First-principles data

* Zn₄NiPtScLa (space group Amm2, No. 38): DFT-PBEsol heat of formation -0.48 eV per atom
* ordered VSe₀.₅S₀.₅ (space group Pmc2₁, No. 26): DFT-PBEsol heat of formation -0.82 eV per atom
* IrPtTe6 (space group R-3): PET-OMat-S (machine-learned potential) heat of formation -0.22 eV per atom
* Ca6CuPd2Au3 (space group Cmmm): hybrid DFT (HSE06) heat of formation -0.62 eV per atom
* AsSeCl (space group P3m1, No. 156): rSCAN (remark: doubtful: it includes the strain energy of another functional's geometry) heat of formation -0.41 eV per atom
* Ag₂SiTe₃ (space group P2₁/c, No. 14): DFT (r2SCAN) heat of formation -0.10 eV per atom
* PtTaSe₂Te₂ (space group Pm, No. 6): r2SCAN+D3(BJ) heat of formation -0.47 eV per atom
* ScAgZrS4 (space group Imma): hybrid DFT (HSE06) heat of formation -1.58 eV per atom
* monoclinic zinc diarsenide: r2SCAN+rVV10+SOC (remark: doubtful: it includes the strain energy of another functional's geometry) heat of formation -0.19 eV per atom; vs measured: formation enthalpy -7.6 kcal/mol (298 K)
* Rh₅Sc₆Ge (space group Immm, No. 71): hybrid DFT (HSE06) (remark: doubtful: it includes the strain energy of another functional's geometry) heat of formation -1.13 eV per atom
* MoHfSb₄ (space group Cm, No. 8): DFT (r2SCAN) heat of formation -0.24 eV per atom
* CsVS2 (space group C2/c): PET-OMat-S (machine-learned potential) heat of formation -1.14 eV per atom